Simulation summary

compound & method & remark & thermochemical reaction threshold ΔE(0 K) [eV] \\
\hline
the gas-phase dissociative ionization e⁻ + HfH2Cl2 → HfHCl2⁺ + H + 2 e⁻ & r2SCAN-D4//ωB97X-D3(BJ) & not checked against measurements & 10.79 \\
gas-phase dissociative ionization e⁻ + V(NEtMe)2 → V(NEtMe)⁺ (rearranged) + NEtMe + 2 e⁻ & ωB97M-V//ωB97X-D3(BJ) & not checked against measurements & 9.05 \\
the gas-phase ion-pair formation e⁻ + CoCl2(NH2) → CoCl2⁻ + NH2⁺ + e⁻ & B2GP-PLYP-D3(BJ)//ωB97X-D3(BJ) & not checked against measurements; an electronic state is unsure; spin-contaminated & 9.40 \\
reaction MgCl(NCO)(g) + e⁻ → MgCl⁺(g) + NCO⁻(g) + e⁻ & B2GP-PLYP-D3(BJ)//ωB97X-D3(BJ) & not checked against measurements & 8.96 \\